DFT results

Ga5P4As [Imm2], (100) surface, 3.9 Å film
functional: HSE06@PBE
calculated min. direct gap: 2.538 eV
measured: GaP0.8As0.2 (alloy, F-43m): smallest direct gap 2.44 eV (polycrystal, 1e+17 carriers per cm³, 300 K, electroreflectance)

Hf3ZrS8 [P2/m]
functional: PET-OMat-S+D3(BJ) (machine-learned potential)
mean atomic volume: 21.6 Å3/atom

HfZrO4 (HZO) [P21/m]
functional: r2SCAN
calculated min. direct gap: 4.889 eV

Mg2Zn(001) surface [C2/c], 5.0 Å thick film
functional: PBE
electron work function: 3.77 eV